Calculated properties

Task: estimate the PBEsol result for H diffusion in the fcc Rh matrix, away from grain boundaries (remark: the same calculation in r2SCAN missed its lab check).
Answer: excess energy of H on a substitutional site over the most favorable H configuration there 1.60 eV and E(H_i) − E(most stable H state there) 0.00 eV